PBEsol ΔSCF on r2SCAN+rVV10 geometries run on pristine (001) facet of m-HfO2, surface Hf atom (bonded to 5 O, and to S of the adsorbate; 0.8 Å below the adsorbate-free surface's top heavy atom) beside intact adsorbed H2S, 0.95 nm⁻² coverage (remark: its lab check passed, but had no case like this; the surface is metastable, as it has a lower form; at best metastable, as a reacted form is lower; less sure for a transition metal in a compound) finished: Hf 4f7/2 chemical shift referenced to the substrate's own Hf 4f7/2 line = 0.00 eV